Calculated properties

Rb4SnSiSe6 (P1) | r²SCAN+rVV10 | electron effective mass: 1.40 m_e